Compound & System & Functional & Result \\
\hline
A-type scandium oxide(0001) & t$_{film}$ = 11.1 Å & DFT-PBEsol & mean distance to the nearest neighbour 2.102 Å; distance between the film's outermost nuclei 9.594 Å; shortest distance between two atoms 2.022 Å \\
lithium vanadium oxyfluoride & (100) slab, ~9 Å thick, indexed on the ordered crystal's axes, outermost V replaced by Ni & DFT-PBEsol & mean distance to the nearest neighbour 1.816 Å; height between the outermost atoms 9.514 Å; distance from a replaced site to the nearest atom of the rest of the film 1.745 Å \\